diamond (carbon), substitutional Cr atom, charge -1, spin 1/2, about D2d symmetry, nucleus: C with 4 C at 1.54 to 1.56 Å, 2.95 Å from the atom with the most spin, mean of 8 alike by HSE => principal ¹³C hyperfine value (smallest in size) 0.13 MHz, principal ¹³C hyperfine value (middle in size) -2.11 MHz, principal ¹³C hyperfine value (largest in size) -2.29 MHz, core-polarization part of the isotropic ¹³C hyperfine coupling 0.14 MHz